| formula | space group | theory | formation energy [eV per atom] |
|---|---|---|---|
| BaAuSi₂Ge | I4mm, #107 | SevenNet-0 (machine-learned potential) | -0.39 |